* wurtzite gallium nitride, Li$_\text{Ga}$–Sc$_\text{Ga}$, charge -1, spin 1/2, about C1 symmetry, nucleus: Sc with 4 N at 1.99 to 2.11 Å, part of the defect, 4.65 Å from the atom with the most spin: PBEsol on HSE06 geometries (remark: not checked against measurements; the sign means little, as η is near 1) quadrupole coupling eQVzz/h of ⁴⁵Sc 13.2 MHz
* monoclinic hafnium oxide (space group P2$_1$/c), Sc$_\text{Hf}$–Y$_\text{Hf}$, charge -1, spin 1/2, about C1 symmetry, nucleus: Sc with 7 O at 2.06 to 2.26 Å, part of the defect, 2.15 Å from the atom with the most spin: DD-PBE0 on HSE06 geometries (remark: not checked against measurements; this charge is never the stable one) quadrupole coupling eQVzz/h of ⁴⁵Sc 7.81 MHz
* 4H-silicon carbide, C$_\text{Si}$–Sc$_\text{Si}$, 4H polytype, charge 0, spin 1/2, on the hexagonal site of Si and the quasi-cubic site of Si, about Cs symmetry, nucleus: Sc with 4 C at 2.10 to 2.23 Å, part of the defect, 3.0 Å from the atom with the most spin: PBEsol on HSE06 geometries (remark: not checked against measurements; the sign means little, as η is near 1) quadrupole coupling eQVzz/h of ⁴⁵Sc 11.1 MHz